Calculated properties

formula	space group	case	theory	remark	E_f [eV per atom]	expt.
FeGeMg	P-62m	-	SevenNet-0 (machine-learned potential)	-	-0.22	-
AgZn	P4/mmm	P4/mmm symmetry prior to optimization	revPBE+D3(BJ)	-	-0.06	AgZn (β-brass (B2), Pm-3m): formation enthalpy = -6.27 kJ/mol (298 K)
AsKMn	P4/nmm	-	DFT (r2SCAN)	doubtful: it includes the strain energy of another functional's geometry	-0.67	-
InGaAlN3	Cc	-	DFT (r2SCAN)	doubtful: it includes the strain energy of another functional's geometry	-0.76	-